Calculated properties

r2SCAN+rVV10 run on clean TiN(100) surface, surface Ti atom (bonded to 5 N, and to C of the adsorbate; level with the adsorbate-free surface's top heavy atom) beside intact adsorbed CF3, adsorbate coverage of 0.86 per nm² finished: bond length Ti-N = 2.13 Å, bond length Ti-C (to the adsorbate) = 2.27 Å